Simulation summary

We ran r2SCAN+rVV10 on orthorhombic Ni2Si(001) on an orthorhombic Sr2Ge(100) substrate and found that its shortest distance across the interface is 2.42 angstrom and its interface dipole (ID) is 2.69 eV.
When P63/mmc CuS(0001) on Pmn21 Ag3PS4(010) is calculated with r2SCAN+rVV10, the shortest distance across the interface is 2.25 angstrom.
When tetragonal MnPt(001) on a tetragonal HfH2(101) substrate is calculated with r2SCAN+rVV10, the separation work is 3.69 J/m2, the shortest distance across the interface is 2.45 angstrom and the work function difference (MnPt minus HfH2) is 1.38 eV.
We ran r2SCAN+rVV10 with HSE06 band edges on rhombohedral NaHF2(11-20) on a cubic Si(110) substrate, fit 3 and found that its valence band offset E_v(NaHF2) − E_v(Si) is -6.24 eV and its conduction band offset E_c(NaHF2) − E_c(Si) is 2.06 eV.
We ran r2SCAN+rVV10 on trigonal CaMg2N2(0001) on a hexagonal BN(0001) substrate and found that its separation work is 0.325 J/m2, its shortest distance across the interface is 2.99 angstrom and its interface dipole (ID) is 0.706 eV.
When monolayer phosphorene on CoSi2(111) is calculated with r2SCAN+rVV10 with HSE06 band edges (remark: the sheet didn't stay whole; this method failed a lab check: a barrier's change between two contacts, against spectra), the φ_Bn is 0.561 eV and the φ_Bp is 0.956 eV.
When P63/mmc Cd(0001) on I-42d CuGaTe2(103) is calculated with r2SCAN+rVV10 with HSE06 band edges (remark: this method failed a lab check: a barrier's change between two metals on one substrate), the φ_Bn is 0.833 eV and the φ_Bp is 0.366 eV.
When amorphous Ta0.6La0.4O2.1/4H-SiC is calculated with r2SCAN with hybrid band edges (remark: a learned potential made the glass; this method failed a lab check: barrier for electrons), the conduction-band offset ΔE_c (barrier for electrons) is 0.305 eV.
When Pm-3m BaNbO3(100) on Pm-3m YZn(100), fit 3 is calculated with r2SCAN+rVV10, the separation work is 2.49 J/m2, the shortest distance across the interface is 2.40 angstrom and the work function difference (BaNbO3 minus YZn) is -0.787 eV.
When P4/mcc NbTe4(100) on Fm-3m Pd(110), fit 3 is calculated with r2SCAN+rVV10, the separation work is 2.48 J/m2, the shortest distance across the interface is 2.57 angstrom and the work function difference (NbTe4 minus Pd) is -0.140 eV.
When Sr3(AsO4)2 (space group R-3m) is calculated with TASK, the excess of the minimum direct energy gap over E_g (DFT, TASK functional) is 0.06 eV.
We ran r2SCAN on ZnS(110) contacted by YAs and found that its specific interfacial energy is 0.111 J/m2.
When Pm-3m LaSn3(110) on F-43m ZnSe(110) is calculated with r2SCAN+rVV10 (remark: this method failed a lab check: work of separation), the separation work is 0.738 J/m2.
We ran r2SCAN with HSE06 band edges on Zr3Si in contact with amorphous HfO2 (remark: a learned potential made the glass; doubtful) and found that its φ_Bp is 4.29 eV.
We ran r2SCAN+rVV10 on cubic ScSe(100) on an orthorhombic CaNb2O6(110) substrate and found that its shortest distance across the interface is 1.97 angstrom and its interface dipole (ID) is -0.190 eV.
When monolayer SnSe on Ti3C2Cl2 is calculated with r2SCAN+rVV10 with HSE06 band edges (remark: this method failed a lab check: a barrier's change between two contacts, against spectra), the φ_Bn is 1.27 eV and the φ_Bp is 0.275 eV.